Simulation summary

formula; system; method; remark; EB(Hf 4f7/2) − EB(substrate Hf 4f7/2) [eV]; Hf 4f7/2 core-level shift excluding final-state screening, relative to the same line of the substrate [eV]; final-state component of the Hf 4f7/2 CLS (referenced to the substrate line) [eV]
aminated m-HfO2(001) with 3.8 bridging NH2/nm² and 3.8 bridging OH/nm²; "surface Hf atom (bonded to 5 O and N, and to F of the adsorbate; 1.2 Å below the adsorbate-free surface's top heavy atom) beside reacted HF (split into F (on Hf) and H (on N)), coverage 0.95 per nm²"; r²SCAN ΔSCF on r²SCAN+rVV10 geometries; "its lab check passed, but had no case like this; the surface is metastable, as it has a lower form; other products may be lower; less sure for a transition metal in a compound"; 0.08; -0.15; 0.23